{"formula": "CH3CH(CH2)CH3 on Al-terminated NiAl(100)", "xc": "rev-vdW-DF2", "remark": "this method missed its lab check", "reaction energy of formation from gaseous CH4 and gaseous H2 [eV]": 1.48}
{"formula": "elementary step *SiHCl3 → *SiCl3 + *H on Si-terminated C54-TiSi2(111) in the presence of 8.8 preadsorbed CH3 per nm²", "case": "1.36 nm² surface supercell", "xc": "harmonic transition-state theory on optB88-vdW//rev-vdW-DF2", "remark": "the same calculation in rev-vdW-DF2 missed its lab check on clean surfaces' barriers; the surface itself rearranges; the barrier may be too high, as the path starts above the reactants' lowest state; the layer rearranges into a higher form than its reference, and a lower one may exist; may include a further rebuilding of the surface; a lower path, on which other bonds change too, may exist; the barrier may be too low, as DFT didn't follow the whole path; may be too fast, as any rise to the separated fragments isn't counted", "base-10 logarithm of the forward reaction rate constant in s⁻¹ at 200 °C": -3.8, "base-10 logarithm of the forward reaction rate constant in s⁻¹ at 300 °C": -0.9, "base-10 logarithm of the forward reaction rate constant in s⁻¹ at 400 °C": 1.2}
{"formula": "reaction Mo(cyclo[CCHCHCHCHCH])(C6H6)* → Mo(C6H6)* + cyclo[CCHCHCHCHCH]* on Mo/Si-terminated tetragonal MoSi2(110)", "xc": "harmonic transition-state theory on r²SCAN+rVV10//rev-vdW-DF2", "remark": "the same calculation in rev-vdW-DF2 missed its lab check on barriers", "base-10 logarithm of the forward reaction rate constant in s⁻¹ at 200 °C": 4.3, "base-10 logarithm of the forward reaction rate constant in s⁻¹ at 300 °C": 5.8, "base-10 logarithm of the forward reaction rate constant in s⁻¹ at 400 °C": 6.9, "log10 of the reverse rate constant in s⁻¹ at 300 °C, per site at unit coverages": 5.2}
{"formula": "germanium", "case": "substitutional copper dopant, at the measured lattice, charge -2, spin 1/2, about Cs symmetry, nucleus: Ge with 1 Cu at 2.30 Å and 3 Ge at 2.43 to 2.47 Å, 3.73 Å from the atom with the most spin, mean of 2 alike", "xc": "PBEsol on HSE06 geometries", "remark": "probably depends on the cell's size; sensitive to the k-mesh", "atomic spin population (Voronoi partitioning) [electrons]": 0.034}